Calculations on Sr3STe2 (#139) with DD-r2SCANH yield a calculated Eg (direct) of 3.236 eV.
Calculations on CaPb3Se4 (Cmmm) with r²SCAN yield a calculated Eg (direct) of 0.944 eV.
With GW (G₀W₀@HSE06), we obtain for Sc3InGa2N6 (#156) (on the lattice of Sc3InAl2N6) a calculated Eg (direct) of 2.232 eV.
With PBEsol, we obtain for RbLi2VO4 (#121) a calculated Eg (direct) of 3.730 eV.
Calculations on Hg2Zn4S3Se3 (#156) (+2% uniaxial strain along [0001], other dimensions held) with HSE06 yield a calculated Eg (direct) of 1.402 eV, an energy relative to the unstrained structure of 3.363 meV atom⁻¹ and a tension-positive uniaxial stress of 2.268 GPa.
With r2SCAN0, we obtain for Ag2MgSnS3Se (#8) a calculated Eg (direct) of 2.460 eV.
Calculations on sodium peroxide (#194) with HSE06 yield a calculated Eg (direct) of 3.902 eV.
Calculations on CaMg5P4 (#164) (+0.8% biaxial strain in the (0001) plane) with DD-r2SCANH yield a calculated Eg (direct) of 3.155 eV.
Calculations on BeHF (#24) (-2% biaxial strain in the (100) plane) with HSE06 yield a calculated Eg (direct) of 8.052 eV.
With HSE06, we obtain for RbNa2H3 (#71) (on the lattice of CsNa2H3) a calculated Eg (direct) of 4.218 eV.
Calculations on GaAsS3Se (#1) with DD-RSH-CAM yield a calculated Eg (direct) of 3.259 eV.
With LDA, we obtain for ordered Sn0.5Ge0.5S0.5Se0.5 (#160) (at 1.5 GPa) a calculated Eg (direct) of 0.321 eV.